Simulation summary

Si8H19AlCl2N2 (P21)
functional: rev-vdW-DF2
hole effective mass (harmonic mean over directions): 2.626 m_e

TiNbS4 (C2/m)
functional: GGA-PBEsol
formation energy per atom: -1.1 eV/atom

GaBN2 (P3m1)
functional: QSGW
calculated E_gap: 5.6 eV

C30H36Br2N2O4 (P-1)
functional: HSE06+D3(BJ)
calculated minimum direct band gap: 2.624 eV
hole effective mass (harmonic mean over directions): 2.789 m_e